Relaxed structures from a DFT study of the etch step (*Ge)(*GeH)2Ge• + CF4(g) → (*Ge)(*GeH)2GeF + CF3(g) (the dangling bond taking F from CF4) on Ge(110), with one H on each top Ge atom

They can include metastable forms, forms that only their symmetry keeps from distorting, and reference structures, such as a clean host or a free molecule. Many lattices were held, and may come from another functional. Learned potentials proposed many of the starting structures, and made any amorphous part.

A slab (1 C, 4 F, 60 Ge and 23 H atoms, net moment 1 μB), relaxed in r2SCAN+rVV10 with the first 24 atoms held:
88
Lattice="11.9997 0 0 0 11.3135 0 0 0 27.5" pbc="T T F"
H 2 0.518 6
H 6 0.518 6
H 10 0.518 6
H 0 3.724 6
H 4 3.724 6
H 8 3.724 6
H 2 6.175 6
H 6 6.175 6
H 10 6.175 6
H 0 9.381 6
H 4 9.381 6
H 8 9.381 6
Ge 2 1.414 7.253
Ge 6 1.414 7.253
Ge 10 1.414 7.253
Ge 0 2.828 7.253
Ge 4 2.828 7.253
Ge 8 2.828 7.253
Ge 2 7.071 7.253
Ge 6 7.071 7.253
Ge 10 7.071 7.253
Ge 0 8.485 7.253
Ge 4 8.485 7.253
Ge 8 8.485 7.253
Ge 2.001 0.003 9.24
Ge 5.999 0.003 9.238
Ge 9.996 0.002 9.239
Ge 0.002 4.245 9.237
Ge 4.002 4.244 9.238
Ge 8.002 4.245 9.237
Ge 2.001 5.659 9.239
Ge 6.001 5.658 9.239
Ge 10.002 5.66 9.24
Ge -0.001 9.904 9.235
Ge 4.001 9.902 9.235
Ge 7.997 9.902 9.236
Ge 2.002 1.412 11.24
Ge 5.999 1.415 11.239
Ge 9.996 1.412 11.238
Ge -0.001 2.828 11.231
Ge 4.002 2.832 11.239
Ge 7.995 2.832 11.236
Ge 2 7.073 11.234
Ge 6 7.069 11.235
Ge 9.999 7.073 11.237
Ge 0 8.492 11.231
Ge 4.001 8.491 11.233
Ge 7.998 8.491 11.234
Ge 3.999 4.241 13.235
Ge 7.995 4.239 13.234
Ge 11.998 4.241 13.229
Ge 1.996 5.658 13.231
Ge 5.998 5.655 13.236
Ge 9.999 5.657 13.235
Ge 0.001 9.899 13.232
Ge 4.007 9.898 13.235
Ge 7.993 9.899 13.237
Ge 2.005 11.312 13.239
Ge 9.997 11.311 13.236
Ge 6 0.013 13.263
Ge 2.004 1.43 15.215
Ge 10.001 1.429 15.212
Ge 0.002 2.811 15.205
Ge 4.01 2.808 15.224
Ge 7.992 2.803 15.223
Ge 1.997 7.081 15.212
Ge 5.999 7.078 15.218
Ge 10 7.083 15.215
Ge 0 8.47 15.21
Ge 3.998 8.464 15.211
Ge 7.998 8.467 15.214
Ge 5.999 1.408 15.266
H 1.991 0.525 16.473
H 10.019 0.52 16.467
H 0 3.721 16.459
H 3.98 3.732 16.468
H 8.021 3.728 16.466
H 1.991 6.173 16.467
H 5.998 6.157 16.462
H 10.005 6.178 16.471
H 0.002 9.376 16.467
H 3.988 9.377 16.462
H 7.998 9.376 16.469
F 5.877 10.143 18.464
F 5.872 7.995 18.728
C 5.54 9.155 19.279
F 4.232 9.183 19.491
F 6.179 9.296 20.431

A slab (1 C, 4 F, 60 Ge and 23 H atoms, net moment 1 μB), relaxed in r2SCAN+rVV10 with the first 24 atoms held:
88
Lattice="11.9997 0 0 0 11.3135 0 0 0 27.5" pbc="T T F"
H 2 0.518 6
H 6 0.518 6
H 10 0.518 6
H 0 3.724 6
H 4 3.724 6
H 8 3.724 6
H 2 6.175 6
H 6 6.175 6
H 10 6.175 6
H 0 9.381 6
H 4 9.381 6
H 8 9.381 6
Ge 2 1.414 7.253
Ge 6 1.414 7.253
Ge 10 1.414 7.253
Ge 0 2.828 7.253
Ge 4 2.828 7.253
Ge 8 2.828 7.253
Ge 2 7.071 7.253
Ge 6 7.071 7.253
Ge 10 7.071 7.253
Ge 0 8.485 7.253
Ge 4 8.485 7.253
Ge 8 8.485 7.253
Ge 2 0 9.238
Ge 9.999 0 9.237
Ge 0.001 4.243 9.235
Ge 4.001 4.245 9.235
Ge 8.002 4.245 9.236
Ge 2 5.656 9.237
Ge 6.001 5.656 9.238
Ge 10.002 5.656 9.237
Ge 0 9.901 9.237
Ge 3.998 9.899 9.235
Ge 8.001 9.899 9.236
Ge 6 11.309 9.231
Ge 2 1.411 11.236
Ge 6.001 1.413 11.22
Ge 9.999 1.41 11.236
Ge 0 2.827 11.23
Ge 4 2.829 11.231
Ge 8.001 2.831 11.234
Ge 1.998 7.065 11.233
Ge 6 7.065 11.236
Ge 10.001 7.065 11.234
Ge 0 8.486 11.232
Ge 3.999 8.48 11.228
Ge 8.002 8.482 11.229
Ge -0.001 4.232 13.232
Ge 4.001 4.244 13.23
Ge 7.998 4.245 13.235
Ge 1.995 5.653 13.232
Ge 5.999 5.667 13.246
Ge 10.004 5.656 13.235
Ge 0 9.891 13.236
Ge 3.994 9.884 13.23
Ge 8.007 9.884 13.234
Ge 2.001 11.309 13.232
Ge 6 11.286 13.198
Ge 10 11.309 13.232
Ge 5.999 1.469 15.121
Ge 1.994 1.413 15.22
Ge 10.006 1.412 15.218
Ge 0 2.806 15.213
Ge 3.976 2.821 15.219
Ge 8.023 2.818 15.222
Ge 2.002 7.075 15.212
Ge 5.999 7.092 15.231
Ge 9.998 7.079 15.216
Ge 0.002 8.46 15.214
Ge 3.994 8.471 15.218
Ge 8.003 8.473 15.223
F 5.999 0.382 16.532
H 1.999 0.512 16.477
H 10.005 0.51 16.475
H -0.001 3.711 16.47
H 4.008 3.722 16.476
H 7.989 3.705 16.489
H 1.997 6.163 16.465
H 5.999 6.171 16.474
H 10.007 6.163 16.465
H 0.009 9.366 16.47
H 3.956 9.398 16.453
H 8.027 9.399 16.46
C 5.984 9.586 18.422
F 6.127 8.27 18.56
F 4.83 9.983 18.929
F 6.994 10.228 18.979

A slab (1 C, 4 F, 60 Ge and 23 H atoms, net moment 1 μB), relaxed in r2SCAN+rVV10 with the first 24 atoms held:
88
Lattice="11.9997 0 0 0 11.3135 0 0 0 27.5" pbc="T T F"
H 2 0.518 6
H 6 0.518 6
H 10 0.518 6
H 0 3.724 6
H 4 3.724 6
H 8 3.724 6
H 2 6.175 6
H 6 6.175 6
H 10 6.175 6
H 0 9.381 6
H 4 9.381 6
H 8 9.381 6
Ge 2 1.414 7.253
Ge 6 1.414 7.253
Ge 10 1.414 7.253
Ge 0 2.828 7.253
Ge 4 2.828 7.253
Ge 8 2.828 7.253
Ge 2 7.071 7.253
Ge 6 7.071 7.253
Ge 10 7.071 7.253
Ge 0 8.485 7.253
Ge 4 8.485 7.253
Ge 8 8.485 7.253
Ge 2 0.002 9.238
Ge 6.001 0 9.237
Ge 10 0.002 9.239
Ge 3.998 4.244 9.236
Ge 7.998 4.244 9.236
Ge 11.998 4.244 9.236
Ge 1.997 5.658 9.239
Ge 5.998 5.656 9.238
Ge 9.999 5.657 9.239
Ge 0 9.902 9.237
Ge 4 9.902 9.234
Ge 8.001 9.901 9.235
Ge 1.999 1.412 11.237
Ge 5.999 1.414 11.236
Ge 9.999 1.411 11.238
Ge -0.001 2.831 11.233
Ge 3.999 2.83 11.236
Ge 7.999 2.83 11.235
Ge 2 7.071 11.236
Ge 5.999 7.069 11.233
Ge 9.999 7.07 11.235
Ge -0.001 8.49 11.235
Ge 3.999 8.489 11.23
Ge 7.999 8.488 11.23
Ge 2.002 -0.001 13.235
Ge 0 4.24 13.235
Ge 4.001 4.242 13.234
Ge 7.998 4.241 13.232
Ge 1.997 5.66 13.237
Ge 6 5.658 13.234
Ge 10.003 5.66 13.237
Ge -0.001 9.898 13.237
Ge 4.003 9.898 13.228
Ge 7.995 9.897 13.229
Ge 9.997 11.312 13.236
Ge 5.999 0.006 13.254
Ge 2.003 1.43 15.212
Ge 9.995 1.43 15.213
Ge -0.001 2.811 15.211
Ge 4.016 2.8 15.22
Ge 7.982 2.8 15.219
Ge 2 7.085 15.218
Ge 5.998 7.086 15.212
Ge 9.999 7.085 15.218
Ge 0 8.472 15.217
Ge 3.997 8.474 15.208
Ge 8.001 8.473 15.21
Ge 5.999 1.391 15.262
H 1.994 0.523 16.469
H 10.004 0.524 16.469
H 0 3.716 16.469
H 3.998 3.72 16.467
H 8.001 3.72 16.466
H 2.002 6.179 16.475
H 5.996 6.162 16.454
H 9.999 6.178 16.475
H 0 9.379 16.474
H 3.992 9.396 16.452
H 8.006 9.394 16.455
F 5.988 9.373 18.499
F 4.87 7.543 18.793
F 7.033 7.5 18.784
C 5.966 8.208 19.128
F 5.977 8.41 20.437

A slab (1 C, 4 F, 60 Ge and 23 H atoms, net moment 1 μB), relaxed in r2SCAN+rVV10 with the first 24 atoms held:
88
Lattice="11.9997 0 0 0 11.3135 0 0 0 27.5" pbc="T T F"
H 2 0.518 6
H 6 0.518 6
H 10 0.518 6
H 0 3.724 6
H 4 3.724 6
H 8 3.724 6
H 2 6.175 6
H 6 6.175 6
H 10 6.175 6
H 0 9.381 6
H 4 9.381 6
H 8 9.381 6
Ge 2 1.414 7.253
Ge 6 1.414 7.253
Ge 10 1.414 7.253
Ge 0 2.828 7.253
Ge 4 2.828 7.253
Ge 8 2.828 7.253
Ge 2 7.071 7.253
Ge 6 7.071 7.253
Ge 10 7.071 7.253
Ge 0 8.485 7.253
Ge 4 8.485 7.253
Ge 8 8.485 7.253
Ge 2.001 0.002 9.239
Ge 10.001 0.001 9.238
Ge 3.998 4.244 9.237
Ge 7.998 4.244 9.234
Ge 11.998 4.245 9.237
Ge 1.998 5.658 9.239
Ge 5.998 5.657 9.24
Ge 9.998 5.659 9.239
Ge 0.002 9.902 9.236
Ge 4 9.901 9.236
Ge 8.001 9.901 9.236
Ge 6.001 11.312 9.238
Ge 1.998 1.411 11.238
Ge 5.999 1.415 11.237
Ge 10.001 1.411 11.236
Ge -0.001 2.832 11.234
Ge 3.998 2.829 11.236
Ge 8 2.828 11.229
Ge 2.001 7.07 11.236
Ge 5.999 7.071 11.236
Ge 9.999 7.072 11.236
Ge 0 8.49 11.234
Ge 3.999 8.49 11.234
Ge 7.999 8.49 11.235
Ge 2 0 13.238
Ge 9.999 0.001 13.237
Ge 4 4.239 13.234
Ge 7.999 4.241 13.219
Ge 11.998 4.241 13.237
Ge 1.996 5.66 13.238
Ge 5.999 5.654 13.236
Ge 10.001 5.661 13.237
Ge 4.002 9.899 13.236
Ge 7.997 9.899 13.236
Ge 11.998 9.897 13.237
Ge 5.999 0.008 13.26
Ge 1.998 1.43 15.217
Ge 9.998 1.429 15.216
Ge 4.009 2.803 15.227
Ge 7.99 2.804 15.207
Ge 11.997 2.816 15.217
Ge 1.998 7.085 15.218
Ge 6 7.082 15.217
Ge 9.996 7.084 15.221
Ge 4 8.47 15.215
Ge 7.998 8.474 15.217
Ge 11.997 8.472 15.218
Ge 6 1.405 15.261
H 8.018 3.751 16.432
H 1.988 0.521 16.472
H 9.998 0.523 16.471
H 3.988 3.728 16.47
H 11.997 3.722 16.474
H 1.993 6.177 16.473
H 6.001 6.172 16.472
H 9.997 6.175 16.476
H 4.006 9.381 16.468
H 7.991 9.386 16.469
H 11.997 9.379 16.475
F 6.2 3.01 18.607
F 8.065 1.925 18.788
F 8.009 4.054 19.178
C 7.338 2.917 19.282
F 7.073 2.677 20.558

A slab (1 C, 4 F, 60 Ge and 23 H atoms, net moment 1 μB), relaxed in r2SCAN+rVV10 with the first 24 atoms held:
88
Lattice="11.9997 0 0 0 11.3135 0 0 0 27.5" pbc="T T F"
H 2 0.518 6
H 6 0.518 6
H 10 0.518 6
H 0 3.724 6
H 4 3.724 6
H 8 3.724 6
H 2 6.175 6
H 6 6.175 6
H 10 6.175 6
H 0 9.381 6
H 4 9.381 6
H 8 9.381 6
Ge 2 1.414 7.253
Ge 6 1.414 7.253
Ge 10 1.414 7.253
Ge 0 2.828 7.253
Ge 4 2.828 7.253
Ge 8 2.828 7.253
Ge 2 7.071 7.253
Ge 6 7.071 7.253
Ge 10 7.071 7.253
Ge 0 8.485 7.253
Ge 4 8.485 7.253
Ge 8 8.485 7.253
Ge 2.002 0.002 9.239
Ge 10.001 0.002 9.238
Ge 0 4.245 9.236
Ge 3.999 4.245 9.236
Ge 8 4.245 9.235
Ge 1.999 5.658 9.239
Ge 5.999 5.657 9.239
Ge 10 5.658 9.238
Ge 0.002 9.902 9.236
Ge 4.001 9.901 9.235
Ge 8.002 9.901 9.235
Ge 6.001 11.311 9.236
Ge 2 1.411 11.238
Ge 6.002 1.417 11.23
Ge 10.003 1.412 11.236
Ge 0.001 2.832 11.233
Ge 4 2.829 11.235
Ge 8.002 2.83 11.232
Ge 2.001 7.07 11.235
Ge 6 7.068 11.236
Ge 10 7.069 11.235
Ge 0 8.489 11.233
Ge 4 8.487 11.231
Ge 8.001 8.487 11.231
Ge 2.003 -0.001 13.236
Ge 6.004 0.003 13.243
Ge 10.001 0.002 13.236
Ge 0.001 4.24 13.236
Ge 4.002 4.241 13.233
Ge 8.001 4.238 13.231
Ge 1.997 5.661 13.238
Ge 6.003 5.654 13.238
Ge 10.004 5.659 13.237
Ge 0.001 9.899 13.234
Ge 4.005 9.898 13.23
Ge 8.002 9.898 13.23
Ge 2 1.429 15.216
Ge 6.001 1.401 15.241
Ge 10.001 1.426 15.219
Ge -0.001 2.815 15.216
Ge 4.013 2.801 15.222
Ge 7.991 2.799 15.218
Ge 2.003 7.089 15.217
Ge 6.006 7.087 15.215
Ge 10.003 7.087 15.216
Ge 0.003 8.475 15.215
Ge 4.005 8.474 15.211
Ge 8.004 8.477 15.212
H 1.994 0.523 16.473
H 10.005 0.518 16.474
H 0.001 3.721 16.473
H 3.999 3.722 16.468
H 8.005 3.722 16.464
H 2.002 6.184 16.475
H 6.006 6.183 16.473
H 10.002 6.181 16.473
H 0.001 9.382 16.471
H 4.01 9.387 16.464
H 7.999 9.394 16.461
F 7.579 0.878 18.584
F 6.172 2.524 18.594
C 7.151 1.931 19.265
F 8.15 2.783 19.434
F 6.699 1.538 20.447

A slab (1 C, 4 F, 60 Ge and 23 H atoms, net moment 1 μB), relaxed in r2SCAN+rVV10 with the first 24 atoms held:
88
Lattice="11.9997 0 0 0 11.3135 0 0 0 27.5" pbc="T T F"
H 2 0.518 6
H 6 0.518 6
H 10 0.518 6
H 0 3.724 6
H 4 3.724 6
H 8 3.724 6
H 2 6.175 6
H 6 6.175 6
H 10 6.175 6
H 0 9.381 6
H 4 9.381 6
H 8 9.381 6
Ge 2 1.414 7.253
Ge 6 1.414 7.253
Ge 10 1.414 7.253
Ge 0 2.828 7.253
Ge 4 2.828 7.253
Ge 8 2.828 7.253
Ge 2 7.071 7.253
Ge 6 7.071 7.253
Ge 10 7.071 7.253
Ge 0 8.485 7.253
Ge 4 8.485 7.253
Ge 8 8.485 7.253
Ge 2 0.003 9.239
Ge 6 -0.001 9.237
Ge 9.999 0.003 9.239
Ge 3.998 4.246 9.236
Ge 7.999 4.246 9.235
Ge 11.998 4.245 9.236
Ge 1.997 5.658 9.239
Ge 5.999 5.658 9.24
Ge 9.999 5.659 9.239
Ge -0.001 9.903 9.236
Ge 3.999 9.902 9.234
Ge 8.001 9.901 9.235
Ge 2 1.414 11.237
Ge 6.001 1.419 11.233
Ge 10.001 1.414 11.237
Ge 0 2.833 11.232
Ge 4.001 2.833 11.235
Ge 8 2.833 11.235
Ge 2 7.072 11.234
Ge 6.001 7.071 11.235
Ge 9.999 7.072 11.235
Ge 0 8.491 11.235
Ge 4 8.489 11.229
Ge 8 8.491 11.232
Ge 2.002 0.002 13.235
Ge 9.998 0.003 13.236
Ge 0 4.241 13.234
Ge 4.002 4.246 13.232
Ge 7.998 4.245 13.231
Ge 1.996 5.662 13.236
Ge 6 5.664 13.242
Ge 10.004 5.662 13.237
Ge 0 9.901 13.237
Ge 4.003 9.901 13.226
Ge 7.996 9.901 13.231
Ge 6 0.01 13.252
Ge 2.004 1.431 15.213
Ge 9.999 1.431 15.214
Ge 0.002 2.815 15.212
Ge 4.012 2.807 15.221
Ge 7.989 2.805 15.22
Ge 1.998 7.087 15.216
Ge 5.999 7.092 15.223
Ge 10 7.087 15.217
Ge -0.001 8.475 15.217
Ge 3.996 8.477 15.205
Ge 8.002 8.478 15.213
Ge 6 1.407 15.252
H 3.981 9.404 16.446
H 1.995 0.524 16.469
H 10.009 0.524 16.47
H 0.002 3.721 16.468
H 3.993 3.727 16.468
H 8.008 3.726 16.467
H 2.002 6.182 16.473
H 5.997 6.18 16.475
H 10.001 6.181 16.473
H 0.001 9.381 16.475
H 8.011 9.397 16.461
F 5.964 10.558 18.232
F 5.936 8.409 18.505
C 5.622 9.576 19.054
F 4.317 9.62 19.277
F 6.272 9.712 20.2
